Q: What does hybrid DFT (HSE06) give for the Li-In pair (Li_i–In_Hf) in monoclinic hafnium dioxide [#14] (charge -1, spin 1/2, about C1 symmetry, nucleus: Hf with 7 O at 2.07 to 2.24 Å and 1 Li at 2.53 Å, with the most spin) (remark: hardly checked against measurements for such a metal; this charge is never the stable one; the orbital term is left out, and may be large; the isotropic part lacks core polarization)?
A: The principal component of A(¹⁷⁷Hf) with the smallest absolute value is -12.5 MHz, the hafnium-177 hyperfine interaction tensor eigenvalue with the middle absolute value is -30.3 MHz and the largest-magnitude principal value of the ¹⁷⁷Hf hyperfine tensor is -41.7 MHz.